a-InGaZnO4, Ga atom (bonded to 4 O; 2.88 Å from the defect) at interstitial H (charge +1; as a hydroxyl; nearest metals In at 2.3 Å, Ga at 2.4 Å, In at 2.5 Å, Ga at 2.6 Å and Ga at 2.9 Å) by r²SCAN (remark: not checked against measurements; a learned potential made the glass; without the cell's charged background, about 0.2 eV higher per unit of positive charge; with the core hole its sign may differ) → initial-state gallium 1s core-electron binding energy minus its mean value in the film without defects -0.05 eV, initial-state ΔBE(Ga 1s) vs. the same atom without the defect 0.12 eV